DFT results

Q: What does optB88-vdW//rev-vdW-DF2 give for Mo(CH2CHCH2)Cp(CO)2 adsorbed on Mo(110) precovered with 1.7 CH2CHCH2 per nm² (slab area 1.75 × 10⁻¹⁴ cm² per cell) (remark: the same calculation in rev-vdW-DF2 missed its lab check on clean surfaces; an adsorbed state may be short-lived; it may split as it lands)?
A: The change in adsorption energy from the clean surface (positive if weaker) is 0.35 eV.

Task: estimate the ωB97M-V//r2SCAN+rVV10 result for the reaction O-H* + Zr(NMe2)4 → O-Zr(NMe2)3* + HNMe2 (first ligand exchange) on non-crystalline Ta2O5 with 4.7 surface OH per nm² (slab model with a 1.27 nm² lateral cell) (remark: r2SCAN+rVV10 missed its lab check on barriers; a barrierless path may exist; a lower path may exist; one patch of a glass that a learned potential made).
Answer: activation barrier (from the adsorbed state) 0.06 eV, transition-state energy (relative to the separated reactants) -1.55 eV and reverse barrier (from the adsorbed products) 0.66 eV

Q: What does HSE06//r2SCAN+rVV10 give for the (0001) surface of 4H-polytype SiC after F displaces 1.0 OH per nm² from an adlayer of one OH on each top Si (periodic surface cell, 0.98 nm² in area) (remark: on the hexagonally stacked one of this polytype's two terraces; r2SCAN+rVV10 missed its lab check on level shifts; the starting surface has a lower form)?
A: The shift of the vacuum level from the unmodified surface (against the potential deep in the slab) is 0.12 eV.

Task: estimate the r2SCAN+rVV10 result for the band of the N-H stretch of hydrogen-bonded NH2 bonded to Si (one mode per cell) at the reacting site after the step N-H* + Hf(NEtMe)4 → N-Hf(NEtMe)3* + HNEtMe on (0001) surface of β-Si3N4 bearing 6.0 NH2 and 6.0 NH per square nanometer (computational cell 1.5 nm² in area) (remark: the product may have lower forms).
Answer: mean length of the stretching bonds 1.019 Å, Cartesian force constant between the bond's two atoms (along the bond) 38.5 eV/Å² and hydrogen-bond length from H to N 2.13 Å

Task: estimate the r2SCAN-D4//ωB97X-D3(BJ) result for gaseous CH2Ph (name: benzyl radical) (remark: not checked against measurements).
Answer: vertical ionization energy 7.36 eV, vertical electron affinity 0.68 eV and anion vertical detachment energy 0.81 eV

Q: What does ωB97M-V//ωB97X-D3(BJ) give for F atom loss from gas-phase CFBr⁻ to give CBr⁻ (remark: not checked against measurements)?
A: The dissociation energy at 0 K is 4.88 eV.

Q: What does r2SCAN meta-GGA give for interstitial F (F_i) diffusion in rhombohedral lanthanum aluminate (path: the lowest for long-range travel, charge -1) (remark: rough, as the host's stress is far from linear; a rival form or path lies close; depends on the cell's size; not checked against measurements)?
A: The migration volume (positive if pressure raises the barrier) is 5.7 Å³, the slope of the migration barrier with tensile biaxial strain in the (001) plane is -398 meV/%, the slope of the migration barrier with tensile strain under uniaxial stress along [100] (minimum over orientations) is -204 meV/% and the slope of the migration barrier with tensile strain under uniaxial stress along [100] (maximum over orientations) is 68 meV/%.

Q: What does scalar-relativistic r2SCAN give for an isolated pair of neutral Ca and Cd atoms (lowest electronic state found, the interaction energy over the bare nuclei's repulsion) (remark: not checked against measurements)?
A: The screening function (3.25 Å apart) is -2.03e-05.

Task: estimate the binary-encounter-Bethe (BEB) theory on Hartree-Fock orbitals with an ωB97M-V threshold result for gaseous BeF (name: beryllium monofluoride) (remark: not checked against measurements).
Answer: peak total electron-impact ionization cross section 2.82 Å² and electron energy at the peak of the ionization cross section 80 eV

Q: What does r2SCAN+rVV10 give for the etch step HBr(g) → Br (on 1 Ru) + H (on 1 O) (HBr splitting its H-Br bond, starting over Ru and O) on Ru(0001), with a quarter layer of O in hcp hollows (2×2) (periodic surface cell, 1.01 nm² in area)?
A: The zero-point correction to the adsorption energy before reaction is 0.04 eV and the zero-point correction to the reaction energy (from the separated reactants to the product) is 0.13 eV.

Task: estimate the harmonic transition-state theory on r2SCAN+rVV10//rev-vdW-DF2 result for the NH3 + I → NH2 + HI reaction with all species adsorbed on Co/Si-terminated CoSi(100) (remark: the same calculation in rev-vdW-DF2 missed its lab check on barriers; the energy of spin polarization is rev-vdW-DF2's; the slab's lower magnetic state isn't used).
Answer: log10 of the backward rate constant in s⁻¹ (300 °C, per site at unit coverages) 10.6

Q: What does HSE06 hybrid DFT give for orthorhombic Pca2_1 ZrO2 with Y and Ga on 6.25% and 6.25% of the cation sites and compensating V_O on 3.12% of the O sites (no applied stress, random alloy modelled by one Zr28Y2Ga2O62 SQS, single-domain, axis convention: 1 the longest axis, 3 parallel to P on the fluorite-referenced branch) (remark: not checked against measurements; the polar phase is strongly distorted; functionals disagree widely)?
A: The piezoelectric constant d33 is -2.8 pm/V and the piezoelectric constant d33,f of a clamped film (along c) is -3.59 pm/V.

Q: What does r2SCAN+rVV10 with HSE06 band edges give for interstitial Si (Si_i) in wurtzite cadmium sulfide (space group P63mc) (remark: a lower state may be missing; the guest may have taken a host atom's site; an unsure finite-size correction)?
A: The zero phonon line (hole capture at charge +3) is 1.30 eV and the relaxation energy (hole capture at charge +3) is 2.04 eV.

Task: estimate the r2SCAN meta-GGA result for Pt replacing Ga (PtGa) in alpha-gallium oxide (remark: this charge state isn't settled).
Answer: distance from the Pt atom to its nearest neighbour, O (charge +3) 1.95 Å, displacement of the Pt atom from the lattice site (charge +3) 0.17 Å, distance from the Pt atom to its nearest neighbour, O (charge 0) 2.03 Å and displacement of the Pt atom from the lattice site (charge 0) 0.08 Å

Task: estimate the transition-state theory on ωB97M-V//PBE0-D3(BJ) result for the gas-phase reaction MoOCl4 + H2 → Mo(O)HCl3 + HCl (remark: not checked against measurements).
Answer: log10 of the rate per molecule in s⁻¹ under 100 Pa of the co-reactant (200 °C) -10.9, log10 of the rate per molecule in s⁻¹ under 100 Pa of the co-reactant (300 °C) -8.3 and log10 of the rate per molecule in s⁻¹ under 100 Pa of the co-reactant (400 °C) -6.5

Q: What does PBE0-D3(BJ) give for gaseous TaCl4(O2CH)?
A: The dipole moment is 1.73 D, the HOMO energy is -9.09 eV, the computed HOMO-LUMO gap is 5.48 eV, the zero-point energy is 77.9 kJ/mol, the standard entropy at 298 K is 435 J/(mol K) and the harmonic wavenumber of the strongest infrared band is 374 cm-1.